{"compound": "CdGaSbS(11-20) surface", "space_group": "R3m", "system": "CdGaSbS-terminated, with CdGaSbS beneath", "method": "r2SCAN+rVV10", "Cd surface-atom displacement along the outward normal, referenced to the slab center [Å]": -0.58, "Ga surface-atom displacement along the outward normal, referenced to the slab center [Å]": -0.46, "Sb surface-atom displacement along the outward normal, referenced to the slab center [Å]": 0.42, "S surface-atom displacement along the outward normal, referenced to the slab center [Å]": -0.08}
{"compound": "Ba2InIrO6(001) surface", "space_group": "C2/m", "system": "terminated by a half layer of In, with O beneath", "method": "DFT (r2SCAN)", "In surface-atom displacement along the outward normal, referenced to the slab center [Å]": 0.17}
{"compound": "Na2Li2B2O5", "space_group": "Cmcm", "system": "(110) surface, ending in half a plane of Na over Na", "method": "DFT (r2SCAN)", "Na surface-atom displacement along the outward normal, referenced to the slab center [Å]": -0.28}
{"compound": "YPdSn(10-10) surface", "space_group": "P-62m", "system": "terminated by a half layer of YPdSn, with Sn beneath", "method": "DFT (r2SCAN)", "Pd surface-atom displacement along the outward normal, referenced to the slab center [Å]": -0.24, "Y surface-atom displacement along the outward normal, referenced to the slab center [Å]": -0.26, "Sn surface-atom displacement along the outward normal, referenced to the slab center [Å]": 0.16}